First-principles data

Q: What does rVV10 give for hexagonal FeTe [P63/mmc] (remark: doubtful: it includes the strain energy of another functional's geometry)?
A: The formation energy is 0.16 eV per atom.

Q: What does SevenNet-l3i5 (machine-learned potential) give for the (001) surface of orthorhombic iron tetraboride (FeB$_{4}$) [#58] (film thickness 9.0 Å)?
A: The surface energy is 3.11 J/m².